Calculated properties

Formula; Symmetry; Theory; Remark; Mixing energy relative to Ca₃V₂O₈ and Ca₃Nb₂O₈ in the C2/m structure [meV per atom]
Ca₃NbVO₈; Cm; CHGNet 0.3.0 (machine-learned potential); doubtful: the cell and its end members may not have kept one structure; 4.706